Formula & Space group & Theory & Formation energy [eV/atom] \\
\hline
Li$_{2}$AgIn$_{2}$ intermetallic & R$\bar{3}$m & r²SCAN & -0.28 \\